Calculated properties

According to HSE06 + SOC, KMgSb (P4/nmm) has an intrinsic carrier density at 900 K of 1.8e+15 cm⁻³. At the HSE06 + SOC level, BiCa₄OSb (I4mm) shows an intrinsic carrier density at 600 K of 4.1e+14 cm⁻³ and an intrinsic carrier density at 900 K of 3e+16 cm⁻³. At the r2SCAN + SOC level, monoclinic Ag₂CO₃ (remark: The undoped crystal's own electrons and holes change the coefficient by 10 μV/K or more up to 10¹⁸ per cm³ at 600 K and up to 10¹⁹ at 900 K, and the second set's often at heavier doping and lower temperature too. Those values hang on the gap, and on giving electrons and holes the same relaxation time. r2SCAN usually makes a gap too narrow. HSE06 gives these bands a gap of 1.87 eV) shows an intrinsic carrier density at 600 K of 5.9e+16 cm⁻³ and an intrinsic carrier density at 900 K of 1.5e+18 cm⁻³. According to r2SCAN + SOC, Nb2Rh2GaSb (I-42d) (remark: The undoped crystal's own electrons and holes change the coefficient by 10 μV/K or more up to 10¹⁸ per cm³ at 600 K and up to 10¹⁹ at 900 K, and the second set's often at heavier doping and lower temperature too. Those values, of which some even have their sign reversed, hang on the gap, and on giving electrons and holes the same relaxation time. HSE06 gives these bands a gap of 0.91 eV) has an intrinsic carrier density at 300 K of 5.7e+14 cm⁻³, an intrinsic carrier density at 600 K of 3.3e+17 cm⁻³ and an intrinsic carrier density at 900 K of 4.4e+18 cm⁻³.